Q: What does PBEsol give for GaS (space group Pnnm) (+2% uniaxial strain along [100], other dimensions held) (remark: without LO-TO splitting)?
A: The highest optical phonon frequency at Γ is 386 1/cm.
In the lab, unstrained GaS (β, P63/mmc) shows a highest zone-centre phonon of 360.7 cm⁻¹ (293 K, A1g, Raman-active modes, Raman scattering).

Task: estimate the PBEsol result for PdSrP (space group No. 109) (remark: without LO-TO splitting).
Answer: highest optical phonon frequency at Γ 314 1/cm

Task: estimate the r2SCAN result for NaLiCdTiO4 (space group I-4) (remark: without LO-TO splitting).
Answer: highest optical phonon frequency at Γ 736 1/cm

Q: What does r2SCAN give for AlAg2MgBa (space group No. 119) (remark: without LO-TO splitting)?
A: The highest optical phonon frequency at Γ is 220 1/cm.